DFT results

orthorhombic Ni3(AsO4)2 (trinickel bis(arsenate)) (Cmce, no. 64)
functional: r²SCAN+U
Ni 3d orbital occupancy per atom: 8.2
band center ε_3d − E_VBM of occupied Ni states: -2.58 eV
As 4s orbital occupancy per atom: 0.5
band center ε_4s − E_VBM of occupied As states: -9.43 eV
As 4p orbital occupancy per atom: 1.2
band center ε_4p − E_VBM of occupied As states: -5.49 eV

hexagonal Mo-Ni compound MoNi5 (P-62m, no. 189)
functional: DFT-r2SCAN
λ_dip (reflectance): 670 nm
reflectivity at the dip wavelength: 59 %

Y2Cu6Zn (P-3m1)
functional: DFT-r2SCAN
reflectivity at 450 nm: 54 %
reflectivity at 550 nm: 64 %
reflectivity at 633 nm: 71 %
reflectivity at 650 nm: 73 %

monoclinic As1 Ca2 O7 V1 (Cm, no. 8)
functional: DFT-r2SCAN
density-of-states mass of conduction electrons: 13 m₀
effective conduction band density of states (300 K): 1.2e+21 cm⁻³
energy difference between the first and second conduction bands: 0.01 eV
mh: 4.0 m₀
valence band DOS mass: 4.3 m₀
effective DOS Nv (T = 300 K): 2.2e+20 cm⁻³